Calculated properties

formula  space group  system  theory  remark  result  experiment
Na<sub>2</sub>ZrO<sub>3</sub>  No. 15  -  r2SCAN+D3(BJ)  -  lowest zone-center optical phonon frequency (negative if imaginary) 122.2 cm⁻¹; average electronic part of the relative permittivity 2.903; directionally averaged long-wavelength refractive index 1.704  refractive index 1.72 (at 589 nm, least principal value)
Y2NiZnSi2  Pmm2  at 5 GPa  PET-OMat-S (machine-learned potential)  doubtful: it relaxed to a cell whose proportions differ from the given one's by over 8%; without LO-TO splitting  top zone-centre optical mode 367 cm⁻¹  -